First-principles data

monoclinic V₂Sn₃Se₁₀ (C2/m, no. 12)
functional: r2SCAN
DOS near E_F (about ±0.4 eV): 0.392 states/eV per atom
spin polarization near the Fermi level: 60.80 %
largest single-site spin moment (m_max): 1.372 μ_B

monoclinic Ca₂GdYLi₄Pb₄ (C2/m, no. 12)
functional: vdW-DF2
DOS near E_F (about ±0.4 eV): 0.527 states/eV per atom
spin polarization near the Fermi level: -20.87 %
largest single-site spin moment (m_max): 6.759 μ_B

tetragonal MnFeCo₂ (I4̄m2, no. 119), neutral vacancy on the manganese sublattice (V_Mn), 32-atom simulation cell
functional: MS-B86bl
DOS near E_F (about ±0.4 eV): 0.896 states/eV per atom
spin polarization near the Fermi level: -21.93 %
total spin magnetic moment of the cell: 42.53 μ_B
largest single-site spin moment (m_max): 2.443 μ_B

HfNiGa (P-62m), Zn substituting for Ga, 1 in 9
functional: HISS
DOS near E_F (about ±0.4 eV): 0.255 states/eV per atom